{"formula": "aminated (001) surface of monoclinic HfO2 with 3.8 bridging NH2 and 3.8 bridging OH groups per nm²", "case": "surface Hf atom (bonded to 5 O and N, and to O of the adsorbate; 1.2 Å below the adsorbate-free surface's top heavy atom) beside reacted hexafluoroacetylacetone (enol) (split into C5HF6O2 (on Hf) and H (on O)), adsorption density 0.95 nm⁻²", "xc": "r²SCAN ΔSCF on r²SCAN+rVV10 geometries", "remark": "its lab check passed, but had no case like this; the surface is metastable, as it has a lower form; its calibration, in a metal, may not carry over; other products may be lower; less sure for a transition metal in a compound", "Hf 4f7/2 BE (vs. E_vac of the adsorbate-free surface, one-point calibration to experiment) [eV]": 21.06}